Calculated properties

MgZr3Cu4 (I4/mmm) | DFT-r2SCAN | Drude plasma energy ħΩ_p: 3.23 eV | square root of the mean-square Fermi velocity: 2.99 ×10⁵ m/s | electrical resistivity times electron MFP: 15.4 ×10⁻¹⁶ Ω m² | smallest principal plasma frequency: 3.20 eV | Drude plasma energy (maximum over directions): 3.25 eV | ρ × λ (best axis): 15.4 ×10⁻¹⁶ Ω m²
La₅Co₅Ga (#63) | DFT-r2SCAN | mean La Bader volume: 24.5 Å³ | mean Co Bader volume: 19.5 Å³ | mean Ga Bader volume: 20.8 Å³
ZrTiCo (P21/m) | DFT-r2SCAN | Drude plasma energy ħΩ_p: 2.29 eV | square root of the mean-square Fermi velocity: 2.03 ×10⁵ m/s | electrical resistivity times electron MFP: 20.7 ×10⁻¹⁶ Ω m² | smallest principal plasma frequency: 1.74 eV | Drude plasma energy (maximum over directions): 2.71 eV | ρ × λ (best axis): 15.6 ×10⁻¹⁶ Ω m²
Na₂Nb₂(P₂O₇)₃ (#176) | DFT-r2SCAN | electronic band gap at the r2SCAN level without SOC: 3.27 eV
Ba₂Y₂Mn₄O₁₁ (#65) | DFT-HSE06 | calculated Eg^dir: 3.00 eV
Y₃Cu₂Ga₉ (#71) | DFT-r2SCAN | average QTAIM charge of Y: 1.58 e | average QTAIM charge of Cu: -0.44 e | average QTAIM charge of Ga: -0.43 e
AcThPt2 (R-3m) | DFT-r2SCAN | DOS(EF): 0.37 per eV per atom
Pb₂GaAlS₅ (#36) | DFT-r2SCAN | mean Pb Bader volume: 24.3 Å³ | mean Ga Bader volume: 12.2 Å³ | mean Al Bader volume: 5.1 Å³ | mean S Bader volume: 27.3 Å³
RaSbO₂Br (#63) | DFT-HSE06 | calculated band gap: 3.6 eV
BaBe2CdH8 (P-3m1) | r2SCAN shifted to the HSE06 gap | energy at which direct absorption first reaches 1 per micrometre: 4.75 eV | calculated absorption onset relative to the band gap: 0.17 eV | energy at which direct absorption first reaches 10 per micrometre: 5.26 eV | direct optical absorption coefficient α at λ = 589 nm: 0.00 per μm | ideal solar cell efficiency for a 0.5 μm thick absorber with direct absorption only: 0.0 %
Tl₂MoBr₄Cl₂ (#12) | r2SCAN+U+rVV10 | magnetic moment: 0.0 μ_B/atom
Hg₄ZnTe₅ (#160) | r2SCAN+rVV10 | electron occupation of the 5d subshell per mercury atom: 10 | mean energy of the filled mercury 5d states measured from the Fermi level: -7.13 eV | electron occupation of the 3d subshell per zinc atom: 10 | mean energy of the filled zinc 3d states measured from the Fermi level: -7.31 eV | electron occupation of the 5s subshell per tellurium atom: 1.9 | mean energy of the filled tellurium 5s states measured from the Fermi level: -11.42 eV
MgRhSi₂ (#63) | DFT-r2SCAN | maximum ρλ over the transport axes: 22.4 ×10⁻¹⁶ Ω m²
SrAu₅ (#155) | DFT-r2SCAN | interband contribution to ε2 at 0.5 eV: 15 | interband contribution to ε2 at 0.75 eV: 33 | interband contribution to ε2 at 1 eV: 65 | interband contribution to ε2 at 1.25 eV: 45 | interband contribution to ε2 at 1.5 eV: 21 | interband contribution to ε2 at 2 eV: 11
Mg₃Ag₄In₂ (#164) | DFT-r2SCAN (remark: metallic, and in good metals electrons carry most of the heat) | bulk modulus divided by modulus of rigidity: 2.78 | vl: 3.88 km s⁻¹ | transverse speed of sound: 1.91 km s⁻¹ | Debye sound velocity vD: 2.15 km s⁻¹ | characteristic Debye temperature Θ: 240 K | minimum lattice thermal conductivity κ_min: 0.60 W/(m·K)
La₈Y₆Mg (#148) | DFT-r2SCAN | V/N: 35 Å³ per atom
MnPtTe₄ (#12) | r2SCAN+rVV10 | maximum ρλ over the transport axes: 39.2 ×10⁻¹⁶ Ω m²
CaLa₃Ti₄O₁₂ (#6) | r2SCAN+U | largest sphere-integrated spin magnetisation: 0.61 μB | energy by which the best altermagnetic configuration is favored over the best non-altermagnetic one: -59 meV per magnetic atom
vanadium dioxyfluoride (#9) | DFT-HSE06 | calculated Eg^dir: 3.23 eV | bandgap calculated with spin–orbit coupling (SOC): 3.17 eV
BaCu₃Pd₄O₁₂ (#204) | r2SCAN+U | ηQ(O): 0.66 | magnitude of e²qQ/h at the O site: 10.3 MHz | highest O NQR frequency: 2.89 MHz
Ca₂CoRh₂Ir₂B₄ (#69), 193Ir Mössbauer spectroscopy | DFT-r2SCAN | chemical isomer shift of Ir relative to iridium metal: 0.99 mm/s
ZrZnAl4 (Cmmm) | DFT-r2SCAN | shortest Al–Al bond length: 2.82 angstrom | nearest-neighbour Zn–Al distance: 2.85 angstrom | nearest-neighbour Zr–Zn distance: 2.85 angstrom
La₂MgRu (#63) | r2SCAN+rVV10 | interband contribution to ε2 at 0.5 eV: 76 | interband contribution to ε2 at 0.75 eV: 34 | interband contribution to ε2 at 1 eV: 29 | interband contribution to ε2 at 1.25 eV: 25 | interband contribution to ε2 at 1.5 eV: 20 | interband contribution to ε2 at 2 eV: 21
Ca₃SeS₂ (#71) | DFT-r2SCAN | conduction-band density-of-states effective mass: 1.0 m_e | 300 K effective density of conduction-band states NC: 2.6e+19 per cm³ | splitting between the lowest and second-lowest conduction bands: 0.68 eV | hole effective mass: 0.75 m_e | density-of-states mass md* for holes: 0.81 m_e | valence band effective density of states Nv at room temperature: 1.8e+19 per cm³